Formula, Symmetry, Case, Theory, Remark, Result
zirconium diboride, No. 191, "Fᵢ migration, at the highest-energy saddle point for 3D diffusion, F coordinated by 2 B", r²SCAN, "rough, from a coarse k-mesh", V_rel 13.6 Å³
amorphous In-Zn oxide (In:Zn = 2:1), -, "O atom (bonded to 3 In and 2 Zn; to 2 In and 2 Zn without the defect; 3.51 Å from the defect) at an O vacancy (charge +2; the missing O was bonded to 3 In and 1 Zn; nearest metals In at 2.3 Å, Zn at 2.4 Å, In at 2.7 Å, In at 2.8 Å and In at 3.0 Å)", r²SCAN, "such values missed their lab check; a learned potential made the glass; includes a lasting rearrangement of the glass; the sign means little, as η is near 1", C_Q(¹⁷O) 2.82 MHz; electric field gradient asymmetry parameter 0.95
"In-Ga-Zn oxide (amorphous, 2:1:3 metal atomic ratio)", -, "In atom (bonded to 6 O; 3.88 Å from the defect) at an O vacancy with one H 2.6 Å away (charge -1; as H on metal; the missing O was bonded to 3 In and 1 Zn; the metals nearest to the vacant site are In at 1.8 Å, Zn at 2.3 Å, In at 2.3 Å, In at 2.6 Å and Zn at 2.8 Å)", r²SCAN, "such values missed their lab check, which had only other elements; a learned potential made the glass; it may ionize in a larger cell; metals trap two of the electrons, and in HSE06 such forms are almost never as stable as charge +1", indium-115 quadrupolar coupling C_Q 227 MHz; electric field gradient asymmetry parameter 0.72
c-silicon, -, "substitutional Pt dopant adjacent to Li in an interstitial position, charge 0, Cs but nearly C3v symmetry, local vibrational mode: the only one", RPBE at r2SCAN's lattice, the ground state's spin is unsure; may depend on the cell's size and k-points, vibrational frequency in the harmonic approximation 522 1/cm
a-GaZnO (Ga:Zn = 2:1), -, "O atom (bonded to 3 Ga; 2.96 Å from the defect) at an O vacancy (charge 0; the missing O was bonded to 2 Ga and 1 Zn; nearest metals Ga at 1.7 Å, Zn at 1.7 Å, Ga at 2.4 Å, Ga at 3.2 Å and Ga at 3.5 Å)", r²SCAN, such values missed their lab check; a learned potential made the glass, C_Q(¹⁷O) 5.42 MHz; electric field gradient asymmetry parameter 0.24
O vacancy holding one H in amorphous In-La oxide (In:La = 5:1), -, "q = 0, d(H–In) = 1.79 Å, d(H–La) = 2.87 Å, d_min(H···O) = 2.62 Å", r²SCAN, a learned potential made the glass, QB(H) -0.41 e
"4-atom Pt cluster on the hydroxylated m-HfO₂ (-111) surface, with terminal and bridging OH coverages of 2.3 and 2.3 nm⁻²", -, "most stable configuration found, no reaction with the surface", PBEsol, the same calculation in r2SCAN+rVV10 missed its lab check, cluster binding energy per atom vs. separated adatoms on the surface (positive = bound) 0.35 eV; energy to remove one atom from the cluster as an isolated adatom 1.02 eV; energy per atom above the bulk-metal reference 1.90 eV
dissociation of adsorbed CHNH₂ into CHNH* and H* on Al-terminated NiAl(100), -, -, harmonic transition-state theory on RPBE//rev-vdW-DF2, -, "log₁₀ of the forward rate constant kf (s⁻¹) at 200 °C 5.3; log₁₀ of the forward rate constant kf (s⁻¹) at 300 °C 6.7; log₁₀ of the forward rate constant kf (s⁻¹) at 400 °C 7.7; common logarithm of the rate constant of the back reaction in s⁻¹ per site, at 300 °C and unit coverages -2.1"
"HO₂⁻ attack on the Ti-N bond of TiF₃-NH₂ in water, with the O-O bond of HO₂⁻ kept intact (cluster model of an oxidised Ti nitride surface)", -, "microsolvated by 3 additional H2O, etchant at 1 M, associative route (new group binds the metal first), not the lowest identified", ωB97M-V/C-PCM//B3LYP-D4, "this method missed its lab check; the metal has fewer neighbors than in many solids, so may react far more easily than its film; the metal may hold too few waters; ωB97M-V's barriers on metals are below measured ones", largest free energy barrier at 25 °C measured from the reactants or any preceding minimum 37.7 kJ/mol
"In-Ga-Zn oxide (amorphous, 10:1:1 metal atomic ratio)", -, "O atom (bonded to 3 In; to 3 In and 1 Zn without the defect; 2.15 Å from the defect) at an O vacancy with one H 3.6 Å away (charge -1; as H on metal; the missing O was bonded to 3 In and 1 Zn; the metals nearest to the vacant site are In at 1.7 Å, In at 2.0 Å, In at 2.3 Å, In at 3.5 Å and In at 3.9 Å)", HSE06 on r2SCAN geometries, "such values missed their lab check; a learned potential made the glass; it may ionize in a larger cell; metals trap two of the electrons, and in HSE06 such forms are almost never as stable as charge +1", C_Q(¹⁷O) 4.95 MHz
hafnium silicate, No. 141, Be incorporated on the Hf sublattice, DD-RSH-CAM, -, "r_min(Be–O), charge state q = -1 1.54 Å; magnitude of the Be displacement from its lattice site for defect charge -1 1.21 Å; r_min(Be–O), charge state q = -2 1.55 Å; magnitude of the Be displacement from its lattice site for defect charge -2 1.17 Å"
reaction Cu(hfac)(cod)* → Cu(CF3C(O)CC(CF3)O)(cod)* + H* on Al-terminated θ-CuAl2(001) precovered with 15.9 Al per nm², -, "1.83 nm² cell, cod: 1,5-cyclooctadiene, hfac: hexafluoroacetylacetonate", optB88-vdW//rev-vdW-DF2, the same calculation in rev-vdW-DF2 missed its lab check on clean surfaces' barriers; the surface itself rearranges, Ea from the adsorbed reactant 2.41 eV; transition-state energy referenced to the vapor-phase reactant -0.85 eV
zincblende boron nitride, -, "Be incorporated on the B sublattice adjacent to Be incorporated on the B sublattice, charge -1, spin 1/2, about C2v symmetry, nucleus: N with 2 B at 1.49 Å and 2 Be at 1.69 to 1.70 Å, with the most spin", HSE06, -, a_iso(¹⁴N) 14.3 MHz; nitrogen-14 anisotropic hyperfine parameter (A∥ − a)/2 23.9 MHz; ¹⁴N NQCC 2.75 MHz; asymmetry parameter η 0.73; Voronoi spin population of the atom 0.419 electrons; s contribution to the site's PAW-sphere spin magnetisation 0.011 electrons
"Fe replacing In, plus added H, near the interface of an amorphous HfO₂ layer on amorphous In₂O₃", -, 3.0 Å from interface 1 on the amorphous In₂O₃ side, r²SCAN, one site in one model; includes a wider rearrangement of the stack; not checked against measurements, "binding energy of H relative to a free H atom (positive if bound), charge state +4 before and after binding 5.35 eV; binding energy of H relative to a free H atom (positive if bound), charge state +3 before and after binding 3.88 eV; binding energy of H relative to a free H atom (positive if bound), charge state +2 before and after binding 4.78 eV; H binding energy with EF at the valence band edge of a-In₂O₃ (free-atom reference, positive = bound) 4.92 eV; binding energy of H relative to a free H atom (positive if bound), Fermi level at midgap of amorphous In₂O₃ 4.36 eV"
reaction Ta(NH2)Cp(CO)2* → TaCp(NH)(CO)2* + H* on N-terminated ε-TaN(10-11), -, -, RPBE//rev-vdW-DF2, this method puts whole depositions too far uphill, reaction energy for separately adsorbed reactants and products -0.94 eV
a-InGaO (In:Ga = 1:1), -, "Ga atom (bonded to 4 O; 3.83 Å from the defect) at an O vacancy holding one H (charge -1; as H on metal; the missing O was bonded to 4 In; nearest metals In at 2.0 Å, In at 2.1 Å, In at 2.3 Å, In at 2.4 Å and In at 3.8 Å)", LAK on r2SCAN geometries, "such values missed their lab check; a learned potential made the glass; it may ionize in a larger cell; metals trap two of the electrons, and in HSE06 such forms are almost never as stable as charge +1", C_Q(⁷¹Ga) -23.1 MHz
a Si dangling bond (backed by three C) near the interface of nitrided SiO2 on the polar faces of 4H-SiC, -, "0.7 Å into the 4H-SiC from interface 1, the Si face, (0001), of 4H-SiC against nitrided SiO2, total charge 0, reaction: Si-H + HF → Si-F + H2", HSE06 + transition-state theory with a kT/h prefactor, one path at one site in one model; not checked against measurements, log10 of the ZPE-corrected forward rate constant in s⁻¹ at 125 °C -7.7; log10 of the ZPE-corrected forward rate constant in s⁻¹ at 400 °C 0.9
"wurtzite ZnO(10-10) surface, hydroxylated to 3.0 terminal OH nm⁻² and 3.0 bridging OH nm⁻², with 3.0 H₂O nm⁻²", -, "reaction O-H* + WF6 → O-WF5* + HF (first ligand exchange), cell cross-section 1.34 nm² parallel to the surface", transition-state theory on HSE06-D3(BJ)//r2SCAN+rVV10, r2SCAN+rVV10 missed its lab check on barriers; other bonds change too, log10 of the rate constant in s⁻¹ from the adsorbed state at 100 °C -1.5; log10 of the rate constant in s⁻¹ from the adsorbed state at 200 °C 1.6; log10 of the rate constant in s⁻¹ from the adsorbed state at 300 °C 3.6; log10 of the rate constant in s⁻¹ from the adsorbed state at 400 °C 5.0
gaseous SiMe3(Me-amd), -, "name: (N,N'-dimethylacetamidinato)trimethylsilane", G0W0@ωB97X-D3(BJ)//ωB97X-D3(BJ), -, "binding energy of occupied level 7 counted down from the HOMO, degenerate levels counted once 13.5 eV; binding energy of occupied level 8 counted down from the HOMO, degenerate levels counted once 13.6 eV; binding energy of occupied level 9 counted down from the HOMO, degenerate levels counted once 13.9 eV; binding energy of occupied level 10 counted down from the HOMO, degenerate levels counted once 14.2 eV; binding energy of occupied level 11 counted down from the HOMO, degenerate levels counted once 14.8 eV; binding energy of occupied level 12 counted down from the HOMO, degenerate levels counted once 15.7 eV"
"In-Ga-Zn oxide (amorphous, 1:2:1 metal atomic ratio)", -, "16 O atoms (those within 4 Å of the defect) at an O vacancy holding two H (charge 0; as two H on metals; the missing O was bonded to 2 In, 1 Ga and 1 Zn; nearest metals Zn at 2.1 Å, In at 2.2 Å, Ga at 2.3 Å, In at 2.4 Å and In at 3.3 Å)", r²SCAN, not checked against measurements; a learned potential made the glass, initial-state ⟨EB(defect) − EB(no defect)⟩ for the O 1s level of the same atoms 0.00 eV
polar Pca2₁ phase of Hf₀.₅Zr₀.₅O₂ with 12.5 cat.% Y and F on 6.25% of anion sites, -, "σ = 0, Hf₁₄Zr₁₄Y₄O₆₀F₄ SQS (one configuration), monodomain, direction 1 = longest axis, direction 3 = +P defined from the fluorite structure", HSE06, not checked against measurements, stiffness tensor element c44 86 GPa; stiffness tensor element c55 76 GPa; stiffness tensor element c66 111 GPa
"interstitial H near the SiO₂/Si₀.₅Ge₀.₅(001) interface, with the Si₀.₅Ge₀.₅ strained to Si", -, "distance to interface 2 = 0.4 Å, in a-SiO₂, CN(Si) = 1 at q = +1, CN(Si) = 1 at q = -1", TASK, one site in one model; includes a wider rearrangement of the stack; its rebonding leaves an atom further out short of a bond; its depth differs with its charge; the same calculation in HSE06 missed its lab check, "E(+1/0) − EV, with EV of Si₀.₅Ge₀.₅ 0.01 eV"
wurtzite GaN, P63mc, "P on N's site next to interstitial F, net spin 0 μB at charge +3 and 1 μB at charge +2, in a metastable form at charge +2", DD-r2SCAN, "it has rearranged away from the named sites; one charge is never the lowest (negative U); from an extrapolated curve; such barriers missed their lab check, and real ones can be far lower", "classical e⁻ capture barrier (CCD curve crossing, q_initial = +3) 0.00 eV; electron capture barrier from Marcus theory (initial charge state +3) 0.00 eV; activation barrier for capture of a hole at charge +2, Marcus model 0.50 eV"
θ-alumina, -, "F incorporated on the O sublattice adjacent to H in an interstitial position, charge +1, spin 1/2, on the O site with 3 Al at a mean 1.83 Å, about C1 symmetry, nucleus: O with 3 Al at 1.73 to 1.84 Å, 2.51 Å from the atom with the most spin", PBEsol on HSE06 geometries, this charge is never the stable one, a_iso(¹⁷O) -38.0 MHz; uniaxial hyperfine constant b of the oxygen-17 nucleus (A∥ = a + 2b) -7.97 MHz; ¹⁷O CQ 3.31 MHz; Voronoi spin population of the atom 0.050 electrons
CH group replacing one Se atom in a suspended 1T-ZrSe₂ monolayer, -, -, r2SCAN+rVV10 with spin–orbit coupling, such values missed their lab check, charge-state transition level (-1/+1) referenced to the VBM -0.17 eV; charge-state transition level (-1/+1) under the CBM 0.86 eV; ε(+1/-1) vs. vacuum -6.01 eV
monoclinic zirconia, No. 14, "Cl incorporated on the O sublattice adjacent to F incorporated on the O sublattice, charge 0, on the O site with 3 Zr at 2.05 to 2.16 Å, atom: Zr with 5 O at 2.11 to 2.26 Å, 1 F at 2.32 Å and 1 Cl at 2.46 Å, 2.3 Å from the defect", r²SCAN, -, ground-state Bader charge of Zr 2.22 e; Bader charge difference Δq of Zr (defective minus pristine crystal) -0.44 e
clean TiC(100) surface, -, "ordered monolayer of the carboxylic acid C5H10O2 (R-COOH → RCOO* + ½ H2, R = butyl)", BEEF-vdW on rev-vdW-DF2 geometries, "not checked against measurements; a small difference, which magnifies errors", grafting energy per additional molecule between grafting densities of 3.57 and 4.29 nm⁻² (negative = favourable) -0.7 eV; grafting energy per additional molecule between grafting densities of 4.29 and 5.36 nm⁻² (negative = favourable) -0.5 eV
the reaction BH3* + Cl* → BH2* + HCl* on Ir(111) precovered with 7.8 Cl per nm², -, 1.03 nm² cell, rev-vdW-DF2, "this method missed its lab check on clean surfaces' barriers; the layer rearranges into a higher form than its reference, and a lower one may exist; the search may have missed a lower arrangement of the layer; it binds differently on the clean surface; the clean surface's value is doubtful; further bonds break past the saddle", "transition-state energy relative to that on the clean surface, both referenced to the gas phase 1.58 eV"
alpha-quartz silica, -, "F incorporated on the O sublattice adjacent to Zr incorporated on the Si sublattice, charge 0, spin 1/2, about C1 symmetry, nucleus: O with 2 Si at 1.61 to 1.62 Å, 3.68 Å from the atom with the most spin", DD-PBE0 on HSE06 geometries, this charge is never the stable one, a_iso(¹⁷O) -33.0 MHz; uniaxial hyperfine constant b of the oxygen-17 nucleus (A∥ = a + 2b) -6.10 MHz; ¹⁷O CQ -5.60 MHz; Voronoi spin population of the atom 0.051 electrons
gas-phase oxidative addition Rh(EtCp) + SiH2Cl2 → RhH(SiHCl2)(EtCp), -, -, collision theory for hard spheres 5 Å across, "not checked against measurements; no saddle was found, and the real rate may be far lower; needs a change of spin, so may be far slower; may be far slower at low pressure", "upper limit of log10 of the reaction rate constant in cm³ per molecule per second (S = 0 pathway, 100 °C, P → ∞) -9.6; upper limit of log10 of the reaction rate constant in cm³ per molecule per second (S = 0 pathway, 200 °C, P → ∞) -9.5; upper limit of log10 of the reaction rate constant in cm³ per molecule per second (S = 0 pathway, 300 °C, P → ∞) -9.5; upper limit of log10 of the reaction rate constant in cm³ per molecule per second (S = 0 pathway, 400 °C, P → ∞) -9.4"
reaction SiHCl3* → SiHCl2* + Cl* on Si-terminated PtSi(011) (axes b < a < c) precovered with 3.8 CH2CHCH2 per nm², -, 1.58 nm² of surface per periodic cell, r2SCAN+rVV10//rev-vdW-DF2, "the same calculation in rev-vdW-DF2 missed its lab check on clean surfaces' barriers; the barrier may be too high, as the path starts above the reactants' lowest state; the layer rearranges into a higher form than its reference, and a lower one may exist; DFT didn't follow the whole path; the clean surface's value is doubtful", "transition-state energy relative to that on the clean surface, both referenced to the gas phase 1.19 eV"
cubic La2O3, Ia-3, "interstitial Pd, with the pure elements as reservoirs", r2SCAN with HSE06 band edges, a lower state may be missing; not checked against measurements, formation energy with the Fermi level at midgap 2.21 eV; favored charge state for the Fermi level at the gap center 0.00 e